First-principles data

Cs6AuCuO2 (P-6m2) / MACE-MPA-0 (machine-learned potential) / Voigt–Reuss–Hill shear modulus 6.57 GPa / Young's modulus E in the Hill approximation 16.66 GPa / elastic constant C11 21.51 GPa / elastic constant C12 7.52 GPa / elastic constant C13 5.61 GPa / elastic constant C33 26.86 GPa